Computed values

Calculations on Ag3SnP7 in P21/m with r2SCAN yield a calculated min. direct gap of 0.83 eV and a calculated Eg^SOC of 0.71 eV.
Calculations on the (10-1) surface of MoAs2 in C2/m (ending in As over As and Mo) with r2SCAN yield a vacuum work function of 5.1 eV.
Calculations on a vacancy on the sulfur sublattice in HfS2 in R-3m with r²SCAN+rVV10 with HSE06 band edges (remark: further charges may be stable) yield a (2+/+) thermodynamic transition level above the valence band edge of 1.70 eV, a (2+/+) thermodynamic transition level below the conduction band edge of 0.08 eV, a (+/0) thermodynamic transition level above the valence band edge of 1.76 eV and a (+/0) thermodynamic transition level below the conduction band edge of 0.02 eV.
Calculations on Lu6IrO12 in R-3 with r2SCAN yield an E_coh (SOC) of 6.68 eV per atom.
With HSE06, we obtain for nitrogen replacing oxygen in Mg3V2O8 in R-3m (site 18h at 0.15 0.85 0.58) (remark: further charges may be stable) a (0/-) thermodynamic transition level above the valence band edge of 2.47 eV and a (0/-) thermodynamic transition level below the conduction band edge of 2.51 eV.
Calculations on the (001) face of LaPdIn2 in Cmcm (In termination above In) with r2SCAN yield a vacuum work function of 4.1 eV.
With r2SCAN, we obtain for SrPdP in P63/mmc a first-neighbor distance r(Pd–P) of 2.39 Å and a first-neighbor distance r(Sr–Pd) of 3.27 Å.
With r²SCAN with HSE06 band edges, we obtain for a vacancy on the oxygen sublattice in xenotime YPO4 in I41/amd (remark: further charges may be stable) an emission bandwidth at 300 K for electron capture by a center of charge +2 of 0.97 eV.